Simulation summary

RbK2YI6 (space group R-3)
functional: rMS-RPBEl
volume: 56.3 Å³ per atom

CoAsO4 (space group C2/m)
functional: MACE-MPA-0+D3(BJ) (machine-learned potential)
volume: 10.7 Å³ per atom

InLi₅O₄ (space group #10)
functional: PBEsol
bulk modulus: 101 GPa

AgMoTaW (space group #6)
functional: LDA
formation energy: 0.29 eV per atom

AlNb₃ (space group #123)
functional: WC
density of states within about 0.4 eV of the Fermi level: 0.727 states/eV per atom

Bi₄Se₃ (space group #166), keeping the Bi₄Te₃ lattice
functional: PBEsol
mean distance to the nearest neighbour: 3.003 Å
mean distance from the Se site to its first shell of neighbours: 3.043 Å

BaClPSr (space group #160)
functional: PET-MAD-S 1.6 (machine-learned potential)
elastic constant C44: 17.88 GPa
Poisson's ratio (Hill average): 0.233
longitudinal speed of sound in a polycrystal: 3.758 km/s
transverse speed of sound in a polycrystal: 2.217 km/s
elastic Debye temperature: 228.4 K

Cd₄GaLa₂SnZn₂ (space group #21)
functional: LAK
density of states within about 0.2 eV of the Fermi level: 0.327 states/eV per atom

ClS₂TlZr (space group #11)
functional: PBEsol
remark: doubtful
mean electron effective mass: 0.82 electron masses

AuHf₂Mn (space group #123)
functional: PET-OMat-S (machine-learned potential)
formation energy: -0.39 eV per atom

ordered In₀.₇₅Ga₀.₂₅P₀.₇₅Sb₀.₂₅ (space group #160), keeping the In₃GaAs₃Sb lattice
functional: r²SCAN
computed band gap: 0.00 eV

Be₄Mg₃Se₂Te₅ (space group #160)
functional: revPBE0
volume: 25.5 Å³ per atom

YSc3Al4Pb4 (space group Cm), on the lattice of YSc3Al4Ge4
functional: r2SCAN+rVV10
computed band gap: 0.00 eV

As₂PbTe₄ (space group #166), keeping the GeAs₂Te₄ lattice
functional: optB88-vdW
remark: without LO-TO splitting
highest zone-center phonon frequency: 190 cm⁻¹

Fe₂MnNZn (space group #123), (110) in-plane biaxial strain of -1%
functional: r²SCAN
lowest optical phonon at the zone centre (negative if imaginary): 148.3 cm⁻¹

Br₄In₂Se (space group #139)
functional: LDA
elastic constant C13: 14.21 GPa
elastic constant C33: 26.81 GPa
elastic constant C44: 8.73 GPa
Poisson's ratio (Hill average): 0.302
longitudinal speed of sound in a polycrystal: 2.580 km/s
transverse speed of sound in a polycrystal: 1.373 km/s